Compound	Space group	Method	Result
Co<sub>3</sub>NiAl<sub>4</sub>	R3	DFT (PBE)	energy of formation -0.48 eV/atom
AlBN2	P-6m2	rev-vdW-DF2	density 2.211 g/cm³; mean distance to the nearest neighbour 1.660 Å; lattice constant a 2.875 Å; lattice constant c 6.905 Å; mean distance from the Al site to its 3 nearest neighbours 1.660 Å